Simulation summary

Within B2GP-PLYP-D3(BJ)//ωB97X-D3(BJ), the gas-phase electron-impact dissociative ionization InH2(PH3) + e⁻ → PH3⁺ + InH2 + 2e⁻ (remark: not checked against measurements) is found to have a 0 K thermochemical limit for the reaction of 10.06 eV.

Within PBE0-D3(BJ)//ωB97X-D3(BJ), the gas-phase dissociative ionization e⁻ + SiF3(SH) → SiF3⁺ + SH + 2 e⁻ (remark: not checked against measurements) is found to have a 0 K thermochemical limit for the reaction of 13.27 eV.

Within ωB97M-V//ωB97X-D3(BJ), the gas-phase dissociative ionization e⁻ + Ga(NEtMe)2 → Ga(NEtMe)⁺ + NEtMe + 2 e⁻ (remark: not checked against measurements) is found to have a 0 K thermochemical limit for the reaction of 8.22 eV.

the gas-phase dissociative electron attachment e⁻ + HfCpCl3 → HfCl3⁻ + Cp was studied in B2GP-PLYP-D3(BJ)//ωB97X-D3(BJ) (remark: not checked against measurements), where its 0 K thermochemical limit for the reaction equals 3.36 eV.

the gas-phase dissociative ionization e⁻ + Hf(NMe2)2(OH)2 → Hf(NMe2)(OH)2 + NMe2⁺ + 2 e⁻ was studied in PBE0-D3(BJ)//ωB97X-D3(BJ) (remark: not checked against measurements; a ground state's spin is unsure; the ion is taken intact, though it has a lower isomer), where its 0 K thermochemical limit for the reaction equals 12.48 eV.

the gas-phase ion-pair formation e⁻ + NMe2 → MeN=CH2⁺ + H⁻ + e⁻ (parent molecule: dimethylaminyl radical) was studied in ωB97M-V//ωB97X-D3(BJ) (remark: not checked against measurements), where its 0 K thermochemical limit for the reaction equals 9.68 eV.

Within ωB97M-V//ωB97X-D3(BJ), the gas-phase dissociative electron attachment e⁻ + ClNO2 → ClNO + O⁻ (remark: not checked against measurements) is found to have a 0 K thermochemical limit for the reaction of 1.55 eV.

Within r2SCAN-D4//ωB97X-D3(BJ), the electron-attachment-induced cleavage of vapor-phase SiClBrI into neutral SiClBr and the atomic iodine anion (remark: not checked against measurements) is found to have a 0 K thermochemical limit for the reaction of -1.29 eV.

the dissociative attachment process e + TaOCl3 → Cl + TaOCl2⁻ in the gas phase was studied in ωB97M-V//ωB97X-D3(BJ) (remark: not checked against measurements), where its 0 K thermochemical limit for the reaction equals 2.88 eV.

dissociative ionization of gaseous WO2Br into WOBr + O⁺ + 2 e⁻ by electron impact was studied in CCSD(T)//ωB97X-D3(BJ) (remark: not checked against measurements; a large triples correction), where its 0 K thermochemical limit for the reaction equals 20.61 eV.

Within B2GP-PLYP-D3(BJ)//ωB97X-D3(BJ), the gas-phase dissociative electron attachment e⁻ + Hf(NCO)2 → Hf(NCO) + NCO⁻ (remark: not checked against measurements) is found to have a 0 K thermochemical limit for the reaction of 1.97 eV.

the gas-phase dissociative ionization e⁻ + AsOCl2 → AsCl2⁺ + O + 2 e⁻ was studied in r2SCAN-D4//ωB97X-D3(BJ) (remark: not checked against measurements), where its 0 K thermochemical limit for the reaction equals 12.16 eV.

Within PBE0-D3(BJ)//ωB97X-D3(BJ), the gas-phase electron-impact dissociative ionization W(OH)2 + e⁻ → OH⁺ + W(OH) + 2e⁻ (remark: not checked against measurements; a ground state's spin is unsure) is found to have a 0 K thermochemical limit for the reaction of 18.25 eV.

Within ωB97M-V//ωB97X-D3(BJ), the gas-phase ion-pair formation e⁻ + CH2SiMe3 → SiMe3⁺ + CH2⁻ + e⁻ (parent molecule: trimethylsilylmethyl radical) (remark: not checked against measurements) is found to have a 0 K thermochemical limit for the reaction of 9.82 eV.

Within B2GP-PLYP-D3(BJ)//ωB97X-D3(BJ), dissociative ionization of gaseous SiH2ClI into SiHClI + H⁺ + 2 e⁻ by electron impact (remark: not checked against measurements) is found to have a 0 K thermochemical limit for the reaction of 17.26 eV.

dissociative ionization of gaseous FeH2 into FeH + H⁺ + 2 e⁻ by electron impact was studied in ωB97M-V//ωB97X-D3(BJ) (remark: not checked against measurements; unsure, as CCSD(T) disagrees), where its 0 K thermochemical limit for the reaction equals 16.18 eV.

Within PBE0-D3(BJ)//ωB97X-D3(BJ), the gas-phase dissociative electron attachment e⁻ + BH2(CO) → BH2⁻ + CO (remark: not checked against measurements; a ground state's spin is unsure) is found to have a 0 K thermochemical limit for the reaction of 2.16 eV.

the formation of the TaH⁺/F⁻ ion pair in electron collisions with free TaHF molecules was studied in r2SCAN-D4//ωB97X-D3(BJ) (remark: not checked against measurements; a ground state's spin is unsure), where its 0 K thermochemical limit for the reaction equals 10.44 eV.

Within CCSD(T)//ωB97X-D3(BJ), the electron-attachment-induced cleavage of vapor-phase SbOBr into neutral SbBr and the atomic oxygen anion (remark: not checked against measurements) is found to have a 0 K thermochemical limit for the reaction of 3.09 eV.

the gas-phase dissociative electron attachment e⁻ + WCl4(OH) → WCl3(OH)⁻ + Cl was studied in PBE0-D3(BJ)//ωB97X-D3(BJ) (remark: not checked against measurements), where its 0 K thermochemical limit for the reaction equals 1.21 eV.

Within PBE0-D3(BJ)//ωB97X-D3(BJ), the gas-phase ion-pair formation e⁻ + n-C3F7 → C2F5⁺ + CF2⁻ + e⁻ (parent molecule: heptafluoropropyl radical) (remark: not checked against measurements) is found to have a 0 K thermochemical limit for the reaction of 11.40 eV.

Within r2SCAN-D4//ωB97X-D3(BJ), the gas-phase dissociative electron attachment e⁻ + Mo(cod)(CO) → Mo(cod)⁻ + CO (cod: 1,5-cyclooctadiene) (remark: not checked against measurements; a ground state's spin is unsure) is found to have a 0 K thermochemical limit for the reaction of 1.14 eV.

the gas-phase dissociative electron attachment e⁻ + Zr(NEtMe) → Zr + NEtMe⁻ was studied in B2GP-PLYP-D3(BJ)//ωB97X-D3(BJ) (remark: not checked against measurements; a ground state's spin is unsure; an atom's spin-orbit lowering may be too small), where its 0 K thermochemical limit for the reaction equals 2.94 eV.

Within B2GP-PLYP-D3(BJ)//ωB97X-D3(BJ), the electron-attachment-induced cleavage of vapor-phase RuHF into neutral RuF and the atomic hydrogen anion (remark: not checked against measurements; a ground state's spin is unsure) is found to have a 0 K thermochemical limit for the reaction of 2.12 eV.